Calculated properties

1. MgF2(110), reaction Mg(OiPr)* + F* → Mg vacancy + MgF(OiPr)(g) at a top Mg atom (originally bonded to 5 F), 1.58 nm² cell: rev-vdW-DF2//r²SCAN+rVV10 (remark: not checked against measurements) ΔE$_{des}$ of the etch product 5.67 eV
2. gaseous PH2Ph, name: phenylphosphine: binary-encounter-Bethe (BEB) theory on G0W0 levels//ωB97X-D3(BJ) (remark: not checked against measurements) E(σ$_{max}$) for electron-impact ionization 68 eV